DFT results

Sr₂MnRuO₆ in I4/m, tetragonal, double counting: following, bands: pbesol, kelvin: 300 by PBEsol+DMFT at 300 K, paramagnetic, with an assumed rate for phonons (remark: sensitive to the assumed scattering) -> paramagnet's Seebeck coefficient at 300 K by DMFT 80.7 μV/K